First-principles data

Ni3ZnC (Pm-3m), +1.6% biaxial strain in the (001) plane, other dimensions held by optB88-vdW -> electronic density of states near the Fermi level (within about 0.2 eV) 0.975 states/eV per atom, ΔE vs. the undeformed cell 7.517 meV/atom, mean in-plane stress (negative in compression) 6.686 GPa
ordered ZrS0.5Se0.5Te (P3m1), at 1 GPa by DFT (LDA) -> electronic density of states near the Fermi level (within about 0.2 eV) 0.294 states/eV per atom